Calculated properties

tetragonal ordered Li2S0.5Se0.5 [#123] by HSE06 -> calculated band gap 3.9 eV